KTi₂CP [P4mm, tetragonal]; LDA; average volume per atom 21 Å³/atom